compound, symmetry, system, theory, remark, result
diamond cubic Si, #227, "Zn(i), M_tot = 0 μ_B at q = +2, M_tot = 1 μ_B at q = +1", hybrid DFT (HSE06), "such barriers missed their lab check, and real ones can be far lower", classical capture barrier from the configuration-coordinate curves (hole capture at charge +1) 1.85 eV; Marcus capture barrier (hole capture at charge +1) 2.18 eV
a free-standing (0001) film of 2 cation layers cut from wurtzite (P63mc) GaN, -, "bare, faces named by its polarization as cut", r2SCAN on r2SCAN+rVV10 geometries, "not checked against measurements; the film left that phase as it relaxed, and what it became depends on the search", "excess energy per surface area (mean of both faces, relative to the crystal) 1.373 J/m²; energy relative to the bulk wurtzite (P63mc) phase 752.6 meV per cation; vacuum level at the polarization's positive face minus that at its negative face 0.00 eV"
HfZrO4, #4, "Ta(Zr), ordered phase of the alloy", r2SCAN with HSE06 band edges, "spin-orbit coupling matters here, and is left out; less sure for a partly filled d or f shell; the host's gap may be too narrow; this method missed its lab check", transition level above valence band (+1/0) 4.62 eV; transition level below conduction band (+1/0) 1.09 eV; transition level above valence band (0/-1) 4.93 eV; transition level below conduction band (0/-1) 0.77 eV
gas-phase dissociative ionization e⁻ + SiH2(OtBu) → SiH(OtBu)⁺ + H + 2 e⁻, -, -, r2SCAN-D4//ωB97X-D3(BJ), not checked against measurements, thermochemical threshold energy at 0 K 10.31 eV
alpha-quartz SiO2, -, "Hf(Si)-P(Si) pair, charge +1, C1 symmetry, atom: the defect's P, with 4 O as neighbours", DFT (r2SCAN), -, "single-atom (Einstein) wavenumber (stiffest axis, with all other atoms held) 792 cm-1; single-atom (Einstein) wavenumber (middle axis, with all other atoms held) 753 cm-1; single-atom (Einstein) wavenumber (softest axis, with all other atoms held) 743 cm-1"
hexagonal La2O3, #164, "W(La), at the chemical-potential limit giving the lowest formation energy, Δμ(W) = 0 eV, Δμ(La) = -3.52 eV (elemental references)", r2SCAN with HSE06 band edges, not checked against measurements, formation energy with Fermi level at valence band top (charge +3) -7.36 eV; formation energy with Fermi level at valence band top (charge +2) -4.11 eV; formation energy with Fermi level at valence band top (charge +1) -0.44 eV; formation energy with Fermi level at valence band top (charge 0) 3.13 eV; formation energy with Fermi level at valence band top (charge -1) 7.32 eV; formation energy with Fermi level at valence band top (charge -2) 11.81 eV
"one Ir atom on free-standing pristine monolayer 1H-MoS2, at 4% biaxial tension", -, -, HSE06+rVV10 on r2SCAN+rVV10 geometries, not checked against measurements, barrier to pass through the sheet from its deepest site 1.34 eV
Al2O3/In0.5Ga0.5As(110) stack, -, O atom (bonded to 3 Al at 1.75 to 1.84 Å; 4.0 Å into the amorphous Al2O3 from the interface) in a stack, PBEsol ΔSCF on HSE06 geometries, atoms' shifts narrowly missed their lab check; one small model of the interface; the alloy is an ordered stand-in, core-level O 1s binding-energy shift (relative to the mean line inside the amorphous Al2O3) 0.37 eV; initial-state part of the O 1s shift (relative to the mean line inside the amorphous Al2O3) 0.40 eV; final-state (screening) part of the O 1s shift (relative to the mean line inside the amorphous Al2O3) -0.03 eV
free-standing (100)-cut membrane of rutile-structured TiO2 (P42/mnm) comprising 3 cationic layers, -, bare surfaces, LDA on r2SCAN+rVV10 geometries, not checked against measurements, surface energy (mean of both faces) 1.18 J/m²; magnitude of the difference between its faces' vacuum levels 0.00 eV
amorphous In2O3, -, hydroxyl's O at an O vacancy holding two H (charge +2), LAK ΔSCF on r2SCAN geometries, a learned potential made the glass, scatter (1σ) of the core-level O 1s binding-energy shift (over 4 sites) 0.43 eV
Ir, #225, "step edge parallel to [010] between (100) terraces, no reconstruction, monolayer-high, from the (401) vicinal surface with 7.7 Å wide terraces", DFT-PBEsol, the same calculation in r2SCAN+rVV10 missed its lab check, step formation energy per period 531 meV; step formation energy per length 138.5 meV/Å
an O vacancy with added 2 F near the interface of amorphous SiO2 on amorphous InGaZnO4 (model 2), -, 0.5 Å into the amorphous SiO2 from interface 2, HISS, one site in one model; includes a wider rearrangement of the stack; not checked against measurements, "passivation reaction energy (negative if exothermic) exchanging atoms with F2 molecules (Fermi level at mid-gap of amorphous InGaZnO4) -6.38 eV; passivation reaction energy (negative if exothermic) from 2 HF, releasing H2 (Fermi level at mid-gap of amorphous InGaZnO4) -0.30 eV"
amorphous InGaZnO_x (In/Ga/Zn molar ratio 2/1/2), -, "O atom (bonded to 3 Zn; 2.75 Å from the defect) at interstitial H (charge +1; as a hydroxyl; nearest metals In at 2.6 Å, In at 2.7 Å, Zn at 2.7 Å, Zn at 2.8 Å and Zn at 3.0 Å)", DFT (r2SCAN), such values missed their lab check; a learned potential made the glass, quadrupole coupling C_Q of ¹⁷O 2.96 MHz; field-gradient asymmetry η 0.13
fluorine-terminated m-ZrO2(001) with a bridging F density of 7.5 nm⁻², -, -, r2SCAN ΔSCF on r2SCAN+rVV10 geometries, "its lab check passed, but had no case like this; its calibration, in a metal, may not carry over", "core-level Zr 3d5/2 binding energy (interior line, about 5 Å deep, from the vacuum level, calibrated to one measured line) 187.76 eV"
the reaction MoO2(acac)2* → MoO2(CH3C(O)CC(CH3)O)(acac)* + H* on Mo(110) precovered with 11.4 Si per nm², -, "1.75 nm² cell, acac: acetylacetonate", harmonic transition-state theory on r2SCAN+rVV10//rev-vdW-DF2, "the same calculation in rev-vdW-DF2 missed its lab check on clean surfaces' barriers; the barrier may be too high, as the path starts above the reactants' lowest state; may be too fast, as any rise to the separated fragments isn't counted", log10 of the forward rate constant in s⁻¹ (200 °C) -9.2; log10 of the forward rate constant in s⁻¹ (300 °C) -6.1; log10 of the forward rate constant in s⁻¹ (400 °C) -4.0; log10 of the reaction probability per collision from the gas (300 °C) 0.0
Sc-doped Rh Σ5 (210)[001] symmetric tilt grain boundary (fcc), -, area per solute atom of 0.81 nm², DFT-PBEsol, the same calculation in r2SCAN missed its lab check, segregation energy from a substitutional site in bulk Rh (negative if bound) (most stable site) -0.63 eV
the reaction W(CH3C(CH2)(CH3)N)* → W* + CH3C(CH2)(CH3)N* on W(110), -, -, r2SCAN+rVV10//rev-vdW-DF2, this method puts whole depositions too far uphill, reaction energy (each species adsorbed separately) -0.36 eV
gas-phase dissociative ionization e⁻ + SiH2Et → SiH2 + C2H5⁺ + 2 e⁻, -, -, ωB97M-V//ωB97X-D3(BJ), not checked against measurements, thermochemical threshold energy at 0 K 10.47 eV
TaP, #109, "suspended (001)-oriented film, 1.71 nm in thickness,, asymmetric slab of 12 atomic layers, Ta-terminated top surface", PBEsol + non-self-consistent spin-orbit coupling on rescaled r2SCAN geometries, functionals differ widely on its moments, density of states at the Fermi level 0.480 states/(eV atom)
"Si0.5Ge0.5(100)-(2×1), with one H on each dimer atom", -, "reacted Sn(NMe2)4 (split into C6H18N3Sn (on Ge) and C2H6N (on Si)), coverage 0.82 per nm²", r2SCAN on r2SCAN+rVV10 geometries, one random arrangement of the alloy; other products may be lower, shift of the vacuum level by the adsorbate (relative to the adsorbate-free surface) -0.30 eV
clean TiN(100), -, "reaction [C4H11O3Si]* + Ru(tmm)(CO)3 → [C4H11O3Si]Ru(tmm)(CO)2* + CO (Ru(tmm)(CO)3 = tricarbonyl(trimethylenemethane)ruthenium) at a full inhibitor layer of butyltrihydroxysilane (bound by Si(nBu)(OH)3 → SiC4H11O3* + ½ H2; 5.6 per nm²), less one molecule per cell,, 1.78 nm² slab cell, gas phase at 10 Pa", transition-state theory on r2SCAN+rVV10, "not checked against measurements; from a constrained structure, not a true saddle; the final products' energy is unknown; with estimated vibrations", "log10 of the net rate per site in s⁻¹, ignoring competing reactions (150 °C) -42.3; log10 of the net rate per site in s⁻¹, ignoring competing reactions (250 °C) -34.7; log10 of the net rate per site in s⁻¹, ignoring competing reactions (350 °C) -29.5"
gas-phase reaction NbF5 + HCl → NbClF4 + HF, -, -, transition-state theory with Eckart tunneling on ωB97M-V//ωB97X-D3(BJ), this method missed its lab check on rates, "log10 of the rate constant in cm³ molecule⁻¹ s⁻¹ (100 °C, high-pressure limit) -17.3; log10 of the rate constant in cm³ molecule⁻¹ s⁻¹ (200 °C, high-pressure limit) -16.4; log10 of the rate constant in cm³ molecule⁻¹ s⁻¹ (300 °C, high-pressure limit) -15.7; log10 of the rate constant in cm³ molecule⁻¹ s⁻¹ (400 °C, high-pressure limit) -15.2"
"InGaZnO4 (amorphous, low density, 4.75 g/cm³)", -, "O atom (neighbours Ga at 1.83 Å (which has 4 O), Ga at 1.84 Å (4 O), Zn at 1.99 Å (4 O)), defect-free, melt-quenched sample 1, broadened by 1 eV, energy scale aligned to the experimental peak of ZnO", r2SCAN with a full core hole, not checked against measurements; a learned potential made the glass, peak cross-section of the O K-edge absorption (1st of 2 peaks) 1.25 Mb; peak cross-section of the O K-edge absorption (2nd of 2 peaks) 0.39 Mb
"H-covered GaP(001), 2×2 reconstructed", -, "reaction Al(CH3)3(g) + H* → Al(CH3)2* + CH4(g) (exchange with a surface group; the molecule's C atom bonds to the surface group's H atom, and the rest of the molecule stays on the surface) at a surface P atom, 1 H/dimer, cell area 1.18 nm²", RPBE//r2SCAN+rVV10, not checked against measurements, activation barrier (from the adsorbed state) 0.64 eV; transition-state energy (relative to the separated reactants) 0.57 eV; reverse barrier (from the adsorbed products) 0.94 eV